Computed values

[r²SCAN] trigonal RbRhIO6 (P312): per-atom electron population of the occupied O(2p) states = 4.9, centre of gravity of the occupied O 2p states with respect to the top of the valence band = -3.47 eV
[r²SCAN] Sc4Fe2Ga5 (P2/m): per-atom electron population of the occupied Ga(4p) states = 2.3, occupied Ga 4p band center relative to the Fermi level = -2.80 eV